With r2SCAN on HSE06 geometries, we obtain for a Lu–Nb defect pair (LuHf–NbHf) in monoclinic HfO₂ (charge +1, spin 1/2, about C1 symmetry, nucleus: Lu with 7 O at 2.15 to 2.33 Å, part of the defect, 2.33 Å from the atom with the most spin) a spin density integrated over the atom's Voronoi cell of 0.004 electrons. With HSE06, we obtain for a defect pair of As incorporated on the Si sublattice and vanadium incorporated on the Si sublattice in 4H-SiC (4H polytype, charge 0, spin 1, on the hexagonal site of Si and the quasi-cubic site of Si, about Cs symmetry, nucleus: V with 4 C at 2.01 to 2.07 Å, part of the defect and with the most spin) a spin density integrated over the atom's Voronoi cell of 1.868 electrons, a s-projected spin magnetization within the atom's PAW sphere of 0.016 electrons, a l = 1 component of the spin population in the atom's PAW sphere of 0.007 electrons and an integrated d spin density inside the atomic PAW sphere of 1.803 electrons. Calculations on an Au–Mn defect pair (Au_Si–Mnᵢ) in Si (charge +1, spin 3/2, about C3v symmetry, nucleus: Si with 3 Si at 2.35 to 2.37 Å, 1 Au at 2.50 Å and 1 Mn at 2.72 Å, 2.72 Å from the atom with the most spin, mean of 3 alike) with PBEsol on HSE06 geometries (remark: may be spin-contaminated; sensitive to the k-mesh) yield a spin density integrated over the atom's Voronoi cell of -0.057 electrons. Calculations on a Ge–O defect pair (Ge_La–Oᵢ) in hexagonal La₂O₃ (charge +2, spin 1/2, about C1 symmetry, nucleus: La with 8 O at 2.31 to 3.20 Å, 2.58 Å from the atom with the most spin) with r2SCAN on HSE06 geometries yield a spin density integrated over the atom's Voronoi cell of -0.003 electrons.